Simulation summary

Task: estimate the PBEsol result for the band of the rock of CH3 bonded to C (mixed with the rock of CH2 bonded to C and N; the 4th highest in wavenumber of 4 such; 2 modes per cell) at the reacting site after the step N-H* + Hf(NEtMe)4 → N-Hf(NEtMe)3* + HNEtMe on (101) surface of α-cristobalite SiO$_2$ with 4.9 NH$_2$ groups per nm² (cell covering 1.6 square nanometres) (remark: not checked against measurements; one of several forms of this termination; the product may have lower forms; rough, from few k-points).
Answer: infrared intensity (per cell, summed over both in-plane directions) 2.6 km/mol

Task: estimate the HSE06 on r²SCAN+rVV10 geometries result for ilmenite-type PbZrO3 (stress-free, space group R-3) (remark: not checked against measurements; the ilmenite-type cell's phonons weren't tested).
Answer: computed band gap 3.96 eV

Q: What does r2SCAN give for the (20-25)[1-210] symmetric tilt grain boundary in hcp Re (remark: a lower structure may exist)?
A: The radius of the largest interstitial hole, to the nearest nucleus is 2.14 Å.

Task: estimate the B2GP-PLYP-D3(BJ)//ωB97X-D3(BJ) result for the gas-phase ion-pair formation e⁻ + SiH2(py) → SiH(py)⁺ + H⁻ + e⁻ (py: pyridine) (remark: not checked against measurements).
Answer: thermochemical threshold energy at 0 K 8.33 eV

Task: estimate the r²SCAN+rVV10//rev-vdW-DF2 result for dissociation of adsorbed SiF$_2$I into SiFI* and F* on Si-terminated t-WSi$_2$(112) (tetragonal) (remark: not checked against measurements).
Answer: reaction energy (each species adsorbed separately) -0.36 eV

Task: estimate the r²SCAN+rVV10 result for polar orthorhombic (Pca21) Hf$_{0.5}$Zr$_{0.5}$O$_2$ with Ca on 3.12% of the cation sites and compensating vacancies on 1.56% of the O sites ((111) thin film under +3% biaxial strain, one quasirandom Zr$_{16}$Hf$_{15}$CaO$_{63}$ supercell).
Answer: effective coordination number of Ca 5.9, mean bond length of Ca 2.327 Å, effective coordination number of Hf 6.5, mean bond length of Hf 2.137 Å, effective coordination number of Zr 6.4 and mean bond length of Zr 2.152 Å

Q: What does PBE0-D3(BJ)//ωB97X-D3(BJ) give for the gas-phase dissociative ionization e⁻ + MnCp(OH) → MnCp⁺ + OH + 2 e⁻ (remark: not checked against measurements)?
A: The thermochemical threshold energy at 0 K is 10.75 eV.

Q: What does ωB97M-V//r²SCAN+rVV10 give for PCl$_3$ on an a-Al$_2$O$_3$ surface with an OH density of 7.2 nm⁻² (associative (non-dissociative) adsorption at 0.90 nm⁻²) (remark: not checked against measurements; one small patch, and a learned potential made the glass; the surface is metastable, as it has a lower form; at best metastable, as a reacted form is lower in r2SCAN+rVV10)?
A: The adsorption energy (negative if bound) is -0.76 eV.

Q: What does PBE0-D3(BJ) give for gaseous Pb(NH2)4?
A: The dipole moment is 0.03 D, the HOMO energy is -7.30 eV, the computed HOMO-LUMO gap is 5.65 eV, the zero-point energy is 263.7 kJ/mol, the standard entropy at 298 K is 417 J/(mol K) and the harmonic wavenumber of the strongest infrared band is 516 cm-1.

Task: estimate the PBEsol result for aluminum-doped tetragonal Hf$_{0.5}$Zr$_{0.5}$O$_2$ (space group P42/nmc) with Al on 6.25% of its cation sites and compensating vacancies on 1.56% of its O sites (epitaxially strained to the (111) plane of the polar phase at +3% biaxial strain, in its own lowest-energy orientation, single Hf$_{15}$Zr$_{15}$Al$_2$O$_{63}$ SQS) (remark: not checked against measurements; the tetragonal cell is distorted, and is tetragonal only on average).
Answer: mean optical permittivity 5.15

Task: estimate the rev-vdW-DF2//PBE0-D3(BJ) result for the gas-phase reaction cyclo[C(CCH)CHCHCHCHCH] → cyclo[C(CCH)CHCCCHCH] + H2 (remark: not checked against measurements).
Answer: reaction enthalpy at 298 K 369.4 kJ/mol

Q: What does rev-vdW-DF2//r²SCAN+rVV10 give for Ta(NMe2)5 adsorbed on fluorinated monoclinic HfO2(001), with 7.6 bridging F per nm² (associative (non-dissociative) adsorption at 0.95 nm⁻²) (remark: not checked against measurements; one of several forms of this termination; the surface is metastable, as it has a lower form)?
A: The adsorption energy (negative if bound) is -0.91 eV.

Task: estimate the PBE0-D3(BJ)//ωB97X-D3(BJ) result for the gas-phase dissociative electron attachment e⁻ + GeCl3(NH2) → GeCl2(NH2)⁻ + Cl (remark: not checked against measurements).
Answer: thermochemical threshold energy at 0 K 0.81 eV

Task: estimate the LAK on r²SCAN geometries result for a Ga atom (bonded to 4 O at 1.85 to 1.97 Å) in amorphous In-Ga-Zn oxide (In:Ga:Zn = 2:1:1) (defect-free, quenched sample 7) (remark: such values missed their lab check; a learned potential made the glass).
Answer: quadrupole coupling C_Q of ⁷¹Ga 29.4 MHz

Q: What does optB88-vdW//rev-vdW-DF2 give for C$_2$H$_4$ adsorbed on the Si-terminated Mo$_3$Si(110) surface (remark: the same calculation in rev-vdW-DF2 missed its lab check on binding energies)?
A: The harmonic free energy of adsorption at 10 Pa (200 °C) is 0.46 eV, the harmonic free energy of adsorption at 10 Pa (300 °C) is 0.71 eV and the harmonic free energy of adsorption at 10 Pa (400 °C) is 0.95 eV.

Task: estimate the rev-vdW-DF2 result for Al/Sc-terminated Al$_3$Sc(111) with adsorbed ScBr$_2$.
Answer: net Bader charge on the adsorbate -0.01 e, work function change on adsorption (one adsorbate per 1.16 nm²) -0.03 eV and highest harmonic wavenumber of the adsorbate 256 cm-1

Q: What does rev-vdW-DF2 give for the reaction CH3CO* + O* → CH2CO* + OH* on Ir(211) (remark: this method missed its lab check; the barrier may be too low, as DFT didn't follow the whole path)?
A: The activation barrier from the separately adsorbed reactants is 1.58 eV.

Q: What does LAK on r²SCAN geometries give for a Zn atom (bonded to 4 O; 3.98 Å from the defect) at an O vacancy (charge 0; the missing O was bonded to 1 In, 1 Ga and 2 Zn; nearest metals Ga at 1.5 Å, Zn at 1.5 Å, Zn at 2.3 Å, In at 2.7 Å and Ga at 3.4 Å) in amorphous indium gallium zinc oxide with an atomic ratio of In:Ga:Zn = 1:3:2 (remark: such values missed their lab check; a learned potential made the glass)?
A: The quadrupole coupling C_Q of ⁶⁷Zn is 31.8 MHz.

Task: estimate the r²SCAN+rVV10 result for the reaction SiH2* → SiH* + H* (decomposition of an adsorbed fragment; the group's H moves to a surface Ge atom that is bonded to its site) bridging neighbouring atoms of two dimers in one row (Ge and Ge) on clean Ge(001)-(2×1) apart from the reaction site (cell cross-section 2.56 nm² parallel to the surface).
Answer: length of the new H-Ge bond in the product 1.54 Å

Task: estimate the PBEsol + dilute-defect thermodynamics result for orthorhombic Ni$_5$Al$_3$ (Cmmm) (off-stoichiometric with 0.2 at% extra Al, axes chosen so that a < b) (remark: the same calculation in r2SCAN missed its lab check on diffusion in compounds; a lower path may exist; a lower form of the defect may exist).
Answer: effective activation energy at 300 °C of diffusion by the Ni antisite-vacancy pair, formation plus migration (along b) 4.75 eV

Task: estimate the B2GP-PLYP-D3(BJ)//ωB97X-D3(BJ) result for the gas-phase dissociative ionization e⁻ + InCl2(NMe3) → InCl2 + NMe3⁺ + 2 e⁻ (remark: not checked against measurements).
Answer: thermochemical threshold energy at 0 K 8.91 eV

Q: What does RPBE on r²SCAN geometries give for Si$_{\mathrm{C}}$ in hexagonal tungsten monocarbide (P$\bar{6}$m2) (remark: not checked against measurements)?
A: The solution energy (against bulk Si and diamond) is 3.41 eV.

Q: What does RPBE//r²SCAN+rVV10 give for the reaction GaMe3 → GaMe2* + Me* (dissociative adsorption) on bare Si(100), with buckled dimers (p(2×2)) (calculated in a cell of 1.18 square nanometers) (remark: not checked against measurements)?
A: The adsorption energy before reaction (negative if bound) is 0.22 eV and the reaction energy (from the separated reactants to the product) is -1.90 eV.

Task: estimate the scalar-relativistic Hartree-Fock result for an isolated pair of neutral O and Cl atoms (lowest electronic state found, relative to the separate atoms) (remark: not checked against measurements).
Answer: interaction energy (0.35 Å apart) 911.4 eV, interaction energy (0.4 Å apart) 654.8 eV, interaction energy (0.45 Å apart) 488.4 eV, interaction energy (0.5 Å apart) 375.9 eV, interaction energy (0.6 Å apart) 228.2 eV and interaction energy (0.7 Å apart) 129.0 eV